DFT results

| crystal | system | theory | remark | result |
|---|---|---|---|---|
| alpha-gallium oxide | oxygen-site sulfur (S_O), charge state 0, defect concentration 1×10²⁰ cm⁻³, T = 300 K, within the RTA | r²SCAN + T-matrix and Boltzmann transport | this method missed its lab check | phonon frequency at 50% cumulative lattice thermal conductivity 2.5 THz; MFP below which phonons contribute 50% of the lattice thermal conductivity 69 nm |
| interstitial O near the interfaces of HfO2 over SiO2 on Si(001) | 1.9 Å into the amorphous HfO2 from interface 2, the first interface of SiO2 with HfO2, bonded to 2 Hf + 1 O at charge 0, bonded to 3 Hf at charge -2 | HSE06 | one site in one model; one charge is only metastable; this method missed its lab check | thermodynamic transition level ε(0/-2) relative to the Si valence band maximum -1.38 eV; CTL (0/-2) depth below the Si CBM 2.50 eV; Et − Ev (0/-2), a-SiO2 2.13 eV; trap level (0/-2) below EC of a-SiO2 5.34 eV; Et − Ev (0/-2), a-HfO2 1.82 eV; trap level (0/-2) below EC of a-HfO2 3.74 eV |
| periclase (magnesium oxide) | magnesium-site cobalt (Co_Mg), N↑ − N↓ equivalent to 3 μB at q = 0 and 2 μB at q = -1 | r²SCAN | such barriers missed their lab check, and real ones can be far lower | classical electron capture barrier at charge 0 from the configuration coordinate diagram 0.05 eV; Eb (Marcus), electron capture, q = 0 0.04 eV; classical hole trapping barrier from configuration-coordinate potential energy curves, defect charge -1 before capture 1.90 eV; Marcus barrier height for hole trapping at the defect with charge -1 1.82 eV |
| InGaZnO4 in the amorphous phase | O atom (bonded to 1 In, 2 Ga and 1 Zn; 2.51 Å from the defect) at an O vacancy (charge +2; the missing O was bonded to 2 In and 2 Ga; nearest metals In at 2.2 Å, Ga at 2.3 Å, Ga at 2.4 Å, In at 2.7 Å and Ga at 3.3 Å) | LAK on r²SCAN geometries | such values missed their lab check; a learned potential made the glass | NQCC C_Q for ¹⁷O -3.41 MHz |